1. the reaction Ru(C2H5)Cp(CO)2(g) + 7 HCOOH(g) → Ru(s) + 16 CO(g) + 12 H2(g): rev-vdW-DF2 (remark: this method missed its lab check, putting depositions too far uphill) E$_{elec}$(products) − E$_{elec}$(reactants) 19.06 eV, ΔG$_{rxn}$ (200 °C, each gas at 1 bar) 2.66 eV, ΔG$_{rxn}$ (300 °C, each gas at 1 bar) -0.09 eV, ΔG$_{rxn}$ (400 °C, each gas at 1 bar) -2.85 eV
2. reaction Rh(hfac)(CO)2(g) + 7/2 N2O(g) → Rh(s) + 5/2 CF2O(g) + 1/2 CO2(g) + 4 CO(g) + 7/2 N2(g) + HF(g), hfac: hexafluoroacetylacetonate: RPBE//rev-vdW-DF2 (remark: this method missed its lab check, putting depositions too far uphill) E$_{elec}$(products) − E$_{elec}$(reactants) -5.82 eV, ΔG$_{rxn}$ (200 °C, each gas at 1 bar) -11.62 eV, ΔG$_{rxn}$ (300 °C, each gas at 1 bar) -12.71 eV, ΔG$_{rxn}$ (400 °C, each gas at 1 bar) -13.81 eV